1. BaPbN2C2S2Cl2 [Pm]: WC (remark: doubtful) hole effective mass m$_h$* harmonically averaged over directions 0.913 m_e
2. BiSbSeTe$_2$, isolated sheet, +2% biaxial strain in its plane: PBE hole effective mass m$_h$* harmonically averaged over directions 0.599 m_e, strain energy E$_s$ 5.470 meV per atom, average in-plane stress σ$_{2D}$ (+ tensile, − compressive) 1.427 N/m
3. Mg$_2$GeO$_4$ [#164], +1% biaxial strain in the (0001) plane, other dimensions held: PBE (remark: doubtful) hole effective mass m$_h$* harmonically averaged over directions 4.269 m_e
4. MoWSSe$_3$ [#31]: PBE+D3(BJ) hole effective mass m$_h$* harmonically averaged over directions 0.826 m_e
5. AlGa$_5$N$_6$ [#146]: PBE+D3 hole effective mass m$_h$* harmonically averaged over directions 0.448 m_e
6. AlGaB$_2$N$_4$ [#8], -2.4% biaxial strain in the (001) plane: PBEsol hole effective mass m$_h$* harmonically averaged over directions 0.715 m_e, strain energy E$_s$ 16.71 meV per atom, average in-plane normal stress (+ tensile, − compressive) -13.77 GPa
7. BaNa$_4$S$_2$Br$_2$ [#123]: PBEsol hole effective mass m$_h$* harmonically averaged over directions 1.387 m_e
8. TlNaCl$_3$ [#225]: rSCAN hole effective mass m$_h$* harmonically averaged over directions 0.600 m_e
9. YLa$_3$O$_6$ [#6], -1.5% biaxial strain in the (001) plane: BLYP (remark: doubtful) hole effective mass m$_h$* harmonically averaged over directions 2.381 m_e
10. ordered Ge$_{1.5}$Si$_{1.5}$N$_4$ [#146]: revPBE+D3(BJ) (remark: doubtful) hole effective mass m$_h$* harmonically averaged over directions 1.514 m_e
11. AlGa$_5$As$_6$ [#156]: PBE hole effective mass m$_h$* harmonically averaged over directions 0.070 m_e
12. Sn$_2$TiZrS$_8$, isolated sheet, +1.5% biaxial strain in its plane: PBEsol hole effective mass m$_h$* harmonically averaged over directions 0.639 m_e, strain energy E$_s$ 3.561 meV per atom, average in-plane stress σ$_{2D}$ (+ tensile, − compressive) 1.180 N/m